We ran DFT (r2SCAN) on a (10-10)-oriented surface of RuSiZn2 (P6_3/mmc) (film thickness 3.4 Å) and found that its mean NN distance is 2.342 Å, its z_max − z_min of the slab's atomic positions is 2.929 Å and its closest atom–atom distance is 2.185 Å.
We ran DFT-PBEsol on a (001)-oriented surface of NTaV2 (C2/m) (film thickness 5.6 Å) and found that its mean NN distance is 1.923 Å, its z_max − z_min of the slab's atomic positions is 4.556 Å and its closest atom–atom distance is 1.802 Å.
We ran DFT (r2SCAN) on a (11-20)-oriented surface of Pb2S2SnTe (P-3m1) (film thickness 6.4 Å) and found that its mean NN distance is 2.817 Å, its z_max − z_min of the slab's atomic positions is 4.784 Å and its closest atom–atom distance is 2.590 Å.
When a (100)-oriented surface of CoGeMg (P4/nmm) (film thickness 17.3 Å) is calculated with DFT (r2SCAN), the mean NN distance is 2.453 Å, the z_max − z_min of the slab's atomic positions is 15.82 Å and the closest atom–atom distance is 2.285 Å.
When a (110)-oriented surface of AlIrTaTc (F-43m) (film thickness 10.9 Å) is calculated with DFT (r2SCAN), the mean NN distance is 2.621 Å, the z_max − z_min of the slab's atomic positions is 8.966 Å and the closest atom–atom distance is 2.562 Å.
When a (110)-oriented surface of AgPdZr (I4mm) (film thickness 9.8 Å) is calculated with DFT (r2SCAN), the mean NN distance is 2.745 Å, the z_max − z_min of the slab's atomic positions is 7.452 Å and the closest atom–atom distance is 2.658 Å.
We ran hybrid DFT (HSE06) on a (110)-oriented surface of N2NaTa (I-42d) (film thickness 15.0 Å) and found that its mean NN distance is 2.040 Å, its z_max − z_min of the slab's atomic positions is 13.60 Å and its closest atom–atom distance is 1.782 Å.
We ran DFT (r2SCAN) on a (11-20)-oriented surface of AsHfSbZr (P-3m1) (film thickness 9.7 Å) and found that its mean NN distance is 2.659 Å, its z_max − z_min of the slab's atomic positions is 8.338 Å and its closest atom–atom distance is 2.544 Å.
When a (010)-oriented surface of Mn2Pt3Ti (Cmmm) (film thickness 5.9 Å) is calculated with DFT-PBEsol (remark: not the ground state), the mean NN distance is 2.655 Å, the z_max − z_min of the slab's atomic positions is 4.371 Å and the closest atom–atom distance is 2.625 Å.
We ran DFT (r2SCAN) on a (101)-oriented surface of Al4HfTi2 (I4/mmm) (film thickness 8.3 Å) and found that its mean NN distance is 2.639 Å, its z_max − z_min of the slab's atomic positions is 6.568 Å and its closest atom–atom distance is 2.567 Å.
We ran DFT (r2SCAN) on a (001)-oriented surface of AgCu8Pt3 (C2/m) (film thickness 6.4 Å) and found that its mean NN distance is 2.572 Å.
We ran hybrid DFT (HSE06) on a (100)-oriented surface of CdS2Zn (Pmn2_1) (film thickness 3.9 Å) and found that its mean NN distance is 2.311 Å, its z_max − z_min of the slab's atomic positions is 2.420 Å and its closest atom–atom distance is 2.261 Å.
When a (11-20)-oriented surface of N2Zr3 (R3m) (film thickness 8.0 Å) is calculated with DFT (r2SCAN), the mean NN distance is 2.139 Å, the z_max − z_min of the slab's atomic positions is 6.584 Å and the closest atom–atom distance is 2.007 Å.
We ran DFT (r2SCAN) on a (110)-oriented surface of AgAuSb (F-43m) (film thickness 13.6 Å) and found that its mean NN distance is 2.728 Å, its z_max − z_min of the slab's atomic positions is 12.17 Å and its closest atom–atom distance is 2.661 Å.
When the (001) surface of MnNiGe (Pnma) (14.0 Å film) is calculated with DFT-PBEsol, the mean NN distance is 2.365 Å, the z_max − z_min of the slab's atomic positions is 12.66 Å and the closest atom–atom distance is 2.275 Å.
We ran DFT (r2SCAN) on a (110)-oriented surface of AuCaSnY (F-43m) (film thickness 5.2 Å) and found that its mean NN distance is 2.958 Å, its z_max − z_min of the slab's atomic positions is 3.304 Å and its closest atom–atom distance is 2.856 Å.
We ran hybrid DFT (HSE06) on a (11-20)-oriented surface of AsGa2In2P3 (P3m1) (film thickness 6.0 Å) and found that its mean NN distance is 2.425 Å, its z_max − z_min of the slab's atomic positions is 4.794 Å and its closest atom–atom distance is 2.304 Å.
We ran DFT (r2SCAN) on a (10-10)-oriented surface of AlCo3Nb2 (P6_3/mmc) (film thickness 8.4 Å) and found that its mean NN distance is 2.387 Å, its z_max − z_min of the slab's atomic positions is 7.099 Å and its closest atom–atom distance is 2.145 Å.
When a (11-20) film of Mg4Pt2GaGe (about 11 Å thick (on the ordered crystal's own axes), with Cd for the outermost Mg) is calculated with DFT-PBEsol, the mean NN distance is 2.622 Å, the z_max − z_min of the atomic positions is 9.334 Å and the nearest-neighbour separation between a substitutional atom and the host film is 2.804 Å.
We ran DFT-PBEsol on a (010)-oriented surface of LiO2Pr (P2_1/c) (film thickness 6.0 Å) and found that its mean NN distance is 1.958 Å, its z_max − z_min of the slab's atomic positions is 4.847 Å and its closest atom–atom distance is 1.825 Å.
We ran DFT (r2SCAN) on a (100)-oriented surface of Co2Ge2Pd (P4/mbm) (film thickness 10.2 Å) (remark: doubtful) and found that its mean NN distance is 2.450 Å, its z_max − z_min of the slab's atomic positions is 8.995 Å and its closest atom–atom distance is 2.397 Å.
When a (10-10)-oriented surface of B6Nb2Sc (P6/mmm) (film thickness 18.6 Å) is calculated with DFT (r2SCAN), the mean NN distance is 2.003 Å, the z_max − z_min of the slab's atomic positions is 17.05 Å and the closest atom–atom distance is 1.770 Å.
We ran DFT (r2SCAN) on a (10-10)-oriented surface of hexagonal BaBr2 (film thickness 21.9 Å) and found that its mean NN distance is 3.272 Å, its z_max − z_min of the slab's atomic positions is 21.15 Å and its closest atom–atom distance is 3.138 Å.
We ran DFT (r2SCAN) on a (001)-oriented surface of α-O4TeV (film thickness 18.1 Å) and found that its mean NN distance is 1.820 Å, its z_max − z_min of the slab's atomic positions is 16.98 Å and its closest atom–atom distance is 1.595 Å.
When a (110)-oriented surface of CFLaN2 (P2_1/m) (film thickness 12.6 Å) is calculated with hybrid DFT (HSE06), the mean NN distance is 1.683 Å, the z_max − z_min of the slab's atomic positions is 11.98 Å and the closest atom–atom distance is 1.211 Å.
When a (100)-oriented film of AlGa2Ta (~11 Å thick ({110} of the parent tetragonal lattice), outermost Al replaced by Sn) is calculated with DFT-PBEsol, the mean NN distance is 2.696 Å, the z_max − z_min of the atomic positions is 10.55 Å and the nearest-neighbour separation between a substitutional atom and the host film is 2.990 Å.
When a (10-10)-oriented surface of Ag3ScZn2 (P6_3/mmc) (film thickness 11.6 Å) is calculated with DFT (r2SCAN), the mean NN distance is 2.661 Å, the z_max − z_min of the slab's atomic positions is 10.70 Å and the closest atom–atom distance is 2.529 Å.
We ran DFT-PBEsol on a (0001)-oriented surface of Sn2V (P6_222) (film thickness 4.9 Å) and found that its mean NN distance is 2.827 Å, its z_max − z_min of the slab's atomic positions is 2.707 Å and its closest atom–atom distance is 2.827 Å.
When the (11-20) surface of Cd3ZnS3Te (R3m) (12.4 Å film) is calculated with DFT-PBEsol, the mean NN distance is 2.421 Å, the z_max − z_min of the slab's atomic positions is 12.51 Å and the closest atom–atom distance is 2.256 Å.
When a (11-20) film of Au2InSn (about 8 Å thick (on the ordered crystal's own axes), with Bi for the outermost In) is calculated with DFT-PBEsol, the mean NN distance is 2.757 Å, the z_max − z_min of the atomic positions is 5.713 Å and the nearest-neighbour separation between a substitutional atom and the host film is 2.831 Å.
We ran DFT-PBEsol on a (10-10)-oriented surface of Au3Bi5Sb (P31m) (film thickness 5.9 Å) and found that its mean NN distance is 2.844 Å, its z_max − z_min of the slab's atomic positions is 4.249 Å and its closest atom–atom distance is 2.802 Å.
We ran hybrid DFT (HSE06) on a (100)-oriented surface of NiO4Ta (I4_1md) (film thickness 9.8 Å) and found that its mean NN distance is 1.874 Å, its z_max − z_min of the slab's atomic positions is 9.040 Å and its closest atom–atom distance is 1.824 Å.